First-principles data

orthorhombic C₂H₆Cl₅TaSe (Cmc2₁, #36); r2SCAN+rVV10; hole conductivity effective mass (directional harmonic mean): 3.988 m₀
tetragonal SrZrN₂ (I4̄2d, #122); LAK; hole conductivity effective mass (directional harmonic mean): 1.242 m₀
MgCd6ZnS8 (P-42m), at 2 GPa; PBEsol; hole conductivity effective mass (directional harmonic mean): 0.361 m₀
chalcopyrite silver aluminium selenide (I4̄2d, #122); r2SCAN; hole conductivity effective mass (directional harmonic mean): 0.472 m₀